Calculated properties

rutile tungsten dioxide, P = 1.5 GPa / LDA / D(E) averaged from about 0.2 eV below to about 0.2 eV above EF 0.274 states/eV per atom
PdPtMn6 (Fm-3m) / GGA-PBEsol / volume 11.5 Å³ per atom
AsNS2Cl6 (Immm) / GW (G0W0 from HSE06) / calculated min. direct gap 3.902 eV
C4O2Se4 (P21/c), at 6 GPa / BEEF-vdW / calculated Eg 2.20 eV